Calculated properties

We ran r²SCAN+rVV10 on the cubic Al1 In7 Sb8 (331) surface [F-43m] (remark: may be polar) and found that its surface energy per unit area is 0.69 J/m^2.
We ran r²SCAN on the hexagonal Co2 I1 Y2 (0001) surface [P6₃/mmc] and found that its surface energy per unit area is 0.32 J/m^2.